Si: silicon with 1 C added and 3 Si removed, in charge state −2, structure c1478a was studied in r²SCAN, where its energy from the start equals -2.58 eV.